1. Fr$_{2}$MoCuI$_{6}$ (space group Fm$\bar{3}$m), at 1 GPa: PBE0 (remark: not the ground state) largest local magnetic moment (spin contribution) 2.578 μB
2. TiAs$_{2}$O$_{6}$H$_{2}$ (space group P$\bar{3}$): r²SCAN+D3(BJ) formation energy -1.55 eV per atom